{"formula": "Mg2La3In", "sg": "P4/mmm", "xc": "PBEsol", "remark": "doubtful: the average over energy may be far from the value at the Fermi level itself, and can even change the other way", "near-Fermi-level density of states (DOS, window half-width ≈ 0.2 eV) [states/eV per atom]": 1.175}